Calculated properties

Q: What does r²SCAN+rVV10 give for La6Ir2TeSe3 in C2/m?
A: The avg. Im ε_inter for λ from 800 to 2500 nm is 16.

Task: estimate the r2SCAN meta-GGA result for Fe6NiPt12 in R-3, no. 148.
Answer: iron 3d occupation number per atom 6.5, mean energy of the filled iron 3d states measured from the Fermi level -3.70 eV, nickel 3d occupation number per atom 8.7, mean energy of the filled nickel 3d states measured from the Fermi level -1.92 eV, platinum 5d occupation number per atom 9.0 and mean energy of the filled platinum 5d states measured from the Fermi level -3.68 eV

Task: estimate the r²SCAN+rVV10 result for CaYAgTeSe2 in Cmcm, no. 63.
Answer: silver 4d occupation number per atom 9.8, centroid of the occupied Ag 4d PDOS (E_VBM = 0) -4.67 eV, yttrium 4d occupation number per atom 1.9, tellurium 5s occupation number per atom 1.8, centroid of the occupied Te 5s PDOS (E_VBM = 0) -11.14 eV and tellurium 5p occupation number per atom 4.9

Task: estimate the r2SCAN meta-GGA result for Rb2SnO2 in P2_12_12_1, no. 19.
Answer: rubidium 4p occupation number per atom 6.0, centroid of the occupied Rb 4p PDOS (E_VBM = 0) -11.05 eV, tin 5s occupation number per atom 1.3, centroid of the occupied Sn 5s PDOS (E_VBM = 0) -4.91 eV, tin 5p occupation number per atom 1.5 and centroid of the occupied Sn 5p PDOS (E_VBM = 0) -2.39 eV

Task: estimate the GW (G0W0 from r²SCAN) result for Ga5As2PS3 in Pmm2, no. 25.
Answer: calculated energy band gap 2.30 eV

Task: estimate the r²SCAN+rVV10 result for Sr3Pd2Sb4 in C2/m, no. 12.
Answer: incompressibility 55 GPa

Q: What does r2SCAN meta-GGA give for RbCaZrF7 in Cmcm, no. 63?
A: The effective mass of electrons along the crystallographic c axis is 8.2 m_0, the electron effective mass along the b axis is 22 m_0 and the electron effective mass along a is 41 m_0.

Task: estimate the r2SCAN meta-GGA result for Ca3Cu4Ga4 in I-43m, no. 217.
Answer: interband contribution to ε2 at 0.5 eV 58, interband contribution to ε2 at 0.75 eV 30, interband contribution to ε2 at 1 eV 30, interband contribution to ε2 at 1.25 eV 26, interband contribution to ε2 at 1.5 eV 28 and interband contribution to ε2 at 2 eV 18

Q: What does r2SCAN meta-GGA give for ZrAuAl2 in Cmcm?
A: The C44 is 26.3 GPa, the C55 is 92.5 GPa and the C66 is 67.9 GPa.

Q: What does r2SCAN meta-GGA give for Sr2Mg3 in Cmce, no. 64?
A: The first-neighbor distance r(Mg–Mg) is 3.05 Å and the closest Sr–Mg contact distance is 3.66 Å.

Q: What does HSE06 hybrid DFT give for RbCu2MnCl8 in P-1, no. 2?
A: The calculated energy band gap is 1.65 eV.

Task: estimate the r2SCAN meta-GGA result for Ir2MnAl in P4/mmm, no. 123.
Answer: incompressibility 231 GPa

Q: What does r2SCAN meta-GGA give for HgThF6 in Fm-3m, no. 225?
A: The energy separation between the two highest valence bands is 0.00 eV.

Task: estimate the HSE06 hybrid DFT result for ordered CaTe0.2Se0.8 in I4/m, no. 87.
Answer: calculated Eg^dir 3.30 eV, calculated Eg^SOC 2.58 eV and calculated direct band gap with SOC 3.12 eV

Task: estimate the r2SCAN meta-GGA result for ErLu2N3 in P-3m1, no. 164 (remark: 4f levels left out).
Answer: ΔE_hull 2 meV/atom and theoretical density 11.45 g cm⁻³

Q: What does r2SCAN meta-GGA give for InAl3(BO3)4 in R32?
A: The atomic volume is 8.8 Å^3/atom.

Task: estimate the r²SCAN+rVV10 result for Mg2Ga2SeS4 in P-3m1.
Answer: gallium 4s occupation number per atom 1.0, centroid of the occupied Ga 4s PDOS (E_VBM = 0) -8.62 eV, gallium 4p occupation number per atom 1.6, selenium 4p occupation number per atom 5.4, centroid of the occupied Se 4p PDOS (E_VBM = 0) -2.16 eV and sulfur 3p occupation number per atom 4.8

Task: estimate the r2SCAN meta-GGA result for Sc2IrGe in P2_1/m, no. 11.
Answer: unscreened Drude plasma energy 3.72 eV, minimum unscreened plasma energy over polarizations 1.91 eV, energy of the lowest plasmon mode 14.34 eV, opaque-surface solar absorptance α_sol 47 %, daylight transmission at 10 nm thickness 25 % and width of the hyperbolic frequency range 0.00 eV

Q: What does r2SCAN meta-GGA give for CuMnCrSe4 in Imma, no. 74?
A: The magnetization M is 0.86 μB per atom.

Q: What does r²SCAN+rVV10 give for C20H22N2O10 in P-1, no. 2?
A: The ratio of bulk to shear moduli (K/G) is 2.27, the longitudinal wave speed cL is 4.13 km/s, the shear sound velocity is 2.18 km/s, the Debye sound velocity vD is 2.43 km/s, the Debye temperature TD is 355 K and the minimum phonon thermal conductivity is 1.1 W/(m·K).

Q: What does r2SCAN meta-GGA give for MnRu6Ga5 in Cmmm, no. 65?
A: The magnetization M is 0.00 μB per atom.

Task: estimate the r²SCAN+rVV10 result for Tl2ThAs2O6 in C2/m, no. 12.
Answer: hole DOS mass mdh 1.3 m_0, valence-band effective DOS at 300 K 3.7e+19 cm^-3 and energy separation between the two highest valence bands 0.42 eV

Q: What does r2SCAN meta-GGA give for MnPt2Ga2 in Pmmn, no. 59?
A: The closest Pt–Ga contact distance is 2.55 Å and the closest Mn–Pt contact distance is 2.61 Å.

Task: estimate the r2SCAN meta-GGA result for Ti4Mo2Si3C3 in C2/c, no. 15.
Answer: interband contribution to ε2 at 3 eV 16 and interband contribution to ε2 at 5 eV 13

Task: estimate the r2SCAN meta-GGA result for V5As3 in I4/mcm, no. 140.
Answer: N_3d(EF) of V in states/(eV·V atom) 0.95, N_4s(EF) of As in states/(eV·As atom) 0.010 and N_4p(EF) of As in states/(eV·As atom) 0.073

Task: estimate the r²SCAN+rVV10 result for γ-In2Se3.
Answer: me* (DOS) 0.15 m_0, effective conduction band density of states (300 K) 1.5e+18 cm^-3, energy separation to the next conduction band 0.51 eV, hole effective mass 2.1 m_0, hole DOS mass mdh 2.1 m_0 and valence-band effective DOS at 300 K 7.7e+19 cm^-3

Task: estimate the r2SCAN meta-GGA result for BaNi4P2 in R-3m, no. 166.
Answer: DOS at the Fermi level 0.87 per eV per atom

Q: What does r2SCAN meta-GGA give for Co4Pt5 in I4/mmm?
A: The real part of the dielectric constant at a wavelength of 633 nm is -18 and the Im(ε) at 633 nm is 27.

Q: What does r²SCAN+U give for CeMoO4Br in Pc, no. 7?
A: The electron band mass is 4.60 m_0.

Task: estimate the r2SCAN meta-GGA result for Sc4Ru3Pd in P4/mmm, no. 123.
Answer: modulus of rigidity (G) 59.8 GPa, elastic modulus 158 GPa, Poisson's coefficient ν 0.32, theoretical density 7.39 g cm⁻³, K 145 GPa and elastic anisotropy (universal index) 0.27

Task: estimate the r2SCAN meta-GGA result for V3CoNi4 in I4/mmm (remark: metallic, and in good metals electrons carry most of the heat).
Answer: ratio of bulk to shear moduli (K/G) 2.19, longitudinal wave speed cL 6.57 km/s, shear sound velocity 3.50 km/s, Debye sound velocity vD 3.91 km/s, Debye temperature TD 519 K and minimum phonon thermal conductivity 1.5 W/(m·K)

Task: estimate the r2SCAN meta-GGA result for YMgSn in Pnma, no. 62.
Answer: atomic volume 25.4 Å^3/atom